We ran r2SCAN+rVV10 on a (11-2)-oriented surface of PaCl5 (protactinium pentachloride) in #15 and found that its surface energy is 0.16 J/m2.